{"compound": "clean Ta(110) surface", "system": "As atom (bonded to 4 Ta of the surface) of reacted AsH3 (split into As (on Ta) and 3 × H (on Ta)), coverage 0.81 per nm²", "method": "r2SCAN on r2SCAN+rVV10 geometries", "remark": "other products may be lower", "Bader atomic charge q(As) in the electronic ground state [e]": -0.95, "final-state Bader charge of As, including the core-hole charge [e]": -0.97, "increase in the adsorbate's Bader electron population with the core hole (an overestimate of the charge transfer)": 1.02}
{"compound": "transition state for the gas-phase ligand-exchange reaction SiH3Br + AlH3 → SiH4 + AlH2Br", "system": "singlet path", "method": "ωB97X-D3(BJ)", "length of the forming Al–Br bond [Å]": 2.41, "Mayer bond order between the bond-forming Al and Br atoms": 0.66}